Q: What does B1WC give for zircon-type ZrSiO$_{4}$?
A: The calculated bandgap energy is 6.30 eV.
Experimentally, it has a band gap of 6.5 eV (body-centred tetragonal, approximate).

Task: estimate the r2SCAN meta-GGA result for inverse Heusler GaFeTi$_{2}$ in No. 216 (+2.4% strain applied along the [111] axis).
Answer: density of electronic states g(E) within roughly 0.2 eV on either side of the Fermi level 1.591 states/eV per atom, average v$_{F}$ 1.481 10⁵ m/s, strain energy 2.159 meV/atom and uniaxial tensile stress (negative in compression) 2.408 GPa